RbTlCuAuI$_{4}$ (C2) was studied in PBEsol+D3(BJ) (remark: doubtful: it includes the strain energy of another functional's geometry), where its energy of mixing from RbTlAu2I4 and RbTlCu2I4 in the I222 structure equals -7.738 meV/atom.